Calculated properties

| Crystal | Symmetry | System | Method | Lowest zone-center optical phonon frequency (negative if imaginary) [1/cm] |
|---|---|---|---|---|
| Mg4CsP2As | P4/mmm | - | PBEsol+D3(BJ) | 49.73 |
| IrPdCuGa intermetallic | F-43m | +2% biaxial strain in the (001) plane, other dimensions held | r2SCAN meta-GGA | 127.7 |